{"formula": "beta-LiPb", "sg": "Pm-3m", "xc": "RPBE + Boltzmann transport", "remark": "the same calculation in r2SCAN missed its lab check; the phonons aren't converged; the lattice has imaginary phonons at 295 K in one or more functionals", "EMFP at 295 K (ρλ product / phonon-limited resistivity) [nm]": 5.83, "current-weighted electron MFP at 295 K [nm]": 6.00}